{"formula": "FeCoPt5", "sg": "R3m, no. 160", "xc": "r2SCAN", "total magnetic moment per atom [μ_B/atom]": 0.97}
{"formula": "Mn3Fe3Pt2Ni2", "sg": "P4mm, no. 99", "xc": "PBEsol", "total magnetic moment per atom [μ_B/atom]": 1.81}
{"formula": "Co2Pt2Ni", "sg": "Imm2", "case": "-0.75% biaxial strain in the (001) plane", "xc": "PBEsol", "total magnetic moment per atom [μ_B/atom]": 0.98}
{"formula": "VRuCoIn", "sg": "P4mm", "xc": "AM05", "total magnetic moment per atom [μ_B/atom]": 0.27}
{"formula": "Hf2VS2Se4", "sg": "Cm, no. 8", "case": "under biaxial strain of +2% in the (001) plane", "xc": "rev-vdW-DF2", "total magnetic moment per atom [μ_B/atom]": 0.13}
{"formula": "USbBi", "sg": "P4/nmm", "case": "+3.6% biaxial strain in the (001) plane", "xc": "LDA (VWN)", "total magnetic moment per atom [μ_B/atom]": 0.00}
{"formula": "HfZr2VTe8", "sg": "C2/m, no. 12", "xc": "r2SCAN+rVV10", "total magnetic moment per atom [μ_B/atom]": 0.13}
{"formula": "FeNi9Zn2", "sg": "P4/mmm, no. 123", "xc": "MGGAC", "total magnetic moment per atom [μ_B/atom]": 0.66}